Relaxed structures from a DFT study of the aqueous cleavage of the In-O bond of In(OH)2(H2O)-OSn(OH)3 (a cluster model of an oxide of In, Ga, Zn or Sn, such as IGZO or ITO) by water; 3 further explicit waters, hydrolysis

They can include metastable forms and fragments. Learned potentials proposed many of the starting structures.

The products' complex (15 H, 1 In, 11 O and 1 Sn atoms, singlet), relaxed in B3LYP-D4 in a continuum of water:
28
pbc="F F F"
O 1.633 0.274 3.699
Sn 1.095 1.041 1.889
O 1.576 -0.902 0.988
O 3.019 1.485 1.386
O -0.831 0.306 1.995
In -1.261 -1.113 -1.662
O -1.501 0.93 -1.312
O 0.606 1.693 -0.164
O -0.691 -0.613 -3.869
O -1.884 -1.448 0.468
O 0.686 -1.713 -1.205
O -2.639 -2.39 -2.484
O 0.574 2.893 2.58
H 0.851 -0.059 4.164
H 1.435 -1.639 1.605
H 3.187 2.423 1.569
H -1.606 1.417 -2.144
H 1.337 1.577 -0.791
H 0.101 -0.056 -3.955
H -0.515 -1.396 -4.417
H -1.452 -0.758 1.094
H -1.645 -2.322 0.813
H 1.298 -1.507 -1.928
H 1.191 -1.207 0.056
H -1.46 1.015 2.199
H -3.164 -2.788 -1.772
H -0.273 1.382 -0.642
H 0.335 3.475 1.842

The reactants' complex (15 H, 1 In, 11 O and 1 Sn atoms, singlet), relaxed in B3LYP-D4 in a continuum of water:
28
pbc="F F F"
O -1.173 -0.022 3.19
Sn 0.563 -0.179 2.078
O 0.008 -2.073 1.366
O 1.558 -1.076 3.643
O -0.514 0.63 0.376
In -0.517 0.095 -1.686
O -0.82 -0.21 -3.703
O -0.918 -1.97 -0.981
O 1.664 -0.333 -1.639
O -0.106 2.335 -2.061
O -2.743 0.65 -1.603
O 1.16 1.748 2.521
O 2.226 -0.293 0.81
H -1.899 0.276 2.622
H -0.657 -2.46 1.957
H 2.02 -0.402 4.164
H -0.015 -0.585 -4.091
H 0.531 2.134 3.149
H 2.192 0.34 -2.097
H 2.799 -1.031 1.068
H 0.231 2.514 -2.955
H 0.545 2.725 -1.453
H -0.619 1.587 0.496
H -3.29 0.173 -2.251
H -0.541 -2.077 -0.016
H -3.151 0.479 -0.738
H -0.495 -2.649 -1.53
H 1.961 -0.323 -0.638
